Computed values

* Zr$_5$TaSi$_4$ in P4/m, no. 83, under biaxial strain of +2.4% in the (001) plane, other dimensions fixed: PET-OMAD-S (machine-learned potential) E$_{strained}$ − E$_{unstrained}$ 19.68 meV/atom, ⟨σ$_∥$⟩ (tension positive) 7.046 GPa